First-principles data

Ba$_2$MnF$_7$ (P2$_1$, #4) / r2SCAN+U (remark: the magnetic order is undecided) / total magnetic moment per atom 0.40 Bohr magnetons per atom
FeI (F-43m) / r2SCAN+U+rVV10 / crystallographic density D$_x$ 5.14 g cm⁻³ / energy above the convex hull of competing phases 467 meV atom⁻¹
CrNi$_2$Ir (P3$_1$21, #152) / r²SCAN / heat of formation -0.08 eV atom⁻¹
SrCa$_2$In$_2$N$_4$ (I4$_1$/acd, #142), no spin / r²SCAN / volume per atom 16.4 Å^3/atom
La5AsP3 (Cm) / HSE / heat of formation -1.59 eV atom⁻¹
MgIrO$_3$ (R$\bar{3}$, #148) / r²SCAN / crystallographic density D$_x$ 8.26 g cm⁻³ / cohesive energy of the solid 5.09 eV atom⁻¹ / electronic density of states at the Fermi level N(E$_F$) 0.226 per eV per atom
epsilon-ZrH$_2$ (I4/mmm, #139) / r²SCAN / energy cost of H$_2$ loss 1.85 eV per molecule / weight fraction released as H$_2$ in the first step 1.08 %
columbite-type NiV$_2$O$_6$ / a test of r2SCAN+U's magnetic order (no splitting calculated) / mean AM spin splitting at the HSE06 level 0.000 eV
Y$_2$MgMoO$_6$ (Pmmn, #59) / r²SCAN (remark: the magnetic order is undecided) / total magnetic moment per atom 0.00 Bohr magnetons per atom
PtVSbS$_6$ (P$\bar{1}$, #2) / r2SCAN+rVV10 / crystallographic density D$_x$ 5.06 g cm⁻³ / energy above the convex hull of competing phases 4 meV atom⁻¹ / cohesive energy of the solid 4.18 eV atom⁻¹
LiMgCo$_2$Mn$_4$S$_8$ (P$\bar{4}$2m, #111) / r²SCAN / heat of formation -1.02 eV atom⁻¹
Al$_2$(P$_2$O$_6$)(O$_2$) (P$\bar{1}$, #2) / HSE / computed smallest valence-to-conduction band separation at the same k-point 5.60 eV
Au$_3$Ga$_4$Al$_2$ (P$\bar{3}$m1, #164) / r²SCAN / crystallographic density D$_x$ 9.27 g cm⁻³ / energy above the convex hull of competing phases 11 meV atom⁻¹ / cohesive energy of the solid 3.49 eV atom⁻¹ / electronic density of states at the Fermi level N(E$_F$) 0.28 per eV per atom
ScHf2O6 (P-62m) / GGA-PBEsol / bulk modulus 252 GPa
ε-InSe / r2SCAN+rVV10 / elastic shear modulus 15 GPa / E-modulus 39 GPa
La$_2$AlWN$_5$ (Imm2, #44) / r²SCAN / volume per atom 14.4 Å^3/atom
Nb$_7$B$_2$ (Cmmm, #65) / r²SCAN / crystallographic density D$_x$ 8.22 g cm⁻³ / energy above the convex hull of competing phases 33 meV atom⁻¹ / cohesive energy of the solid 6.74 eV atom⁻¹ / electronic density of states at the Fermi level N(E$_F$) 0.79 per eV per atom
Y3Ge (Cmcm) / r²SCAN / computed energy gap 0.00 eV
Mo3Te5 (Pm) / r2SCAN+rVV10 / crystallographic density D$_x$ 7.49 g cm⁻³ / energy above the convex hull of competing phases 37 meV atom⁻¹ / cohesive energy of the solid 4.08 eV atom⁻¹
SrCO$_3$ (Cmcm, #63) / r²SCAN / heat of formation -2.33 eV atom⁻¹ [expt.: SrCO3 (Pnma): formation enthalpy = -1220.1 kJ/mol, or -2.5291 eV/atom (298 K)]
Bi$_6$Po$_2$Te$_4$Se$_3$ (C2/m, #12) / rev-vdW-DF2 / crystallographic density D$_x$ 8.04 g cm⁻³ / energy above the convex hull of competing phases -3 meV atom⁻¹ / electronic density of states at the Fermi level N(E$_F$) 0.00 per eV per atom
Li$_6$Ni$_2$CuN$_3$ (P$\bar{3}$1m, #162) / r2SCAN+DMFT at 600 K with a fixed double counting, paramagnetic / paramagnetic DMFT band gap 0.0 eV / maximum root-mean-square z component of the instantaneous local moment in DMFT 1.06 Bohr magnetons / largest long-time local moment (z component, paramagnetic DMFT) 0.22 Bohr magnetons
YV$_5$Co$_3$ (P$\bar{3}$m1, #164) / r²SCAN (remark: the magnetic order is undecided) / site magnetic moment (max.) 2.02 Bohr magnetons / net magnetization 0.26 T / magnitude of the spin polarisation P at the Fermi energy 14 %
Mg$_2$Al$_4$ZrSiN$_8$ (Pm, #6) / r²SCAN / volume per atom 10.8 Å^3/atom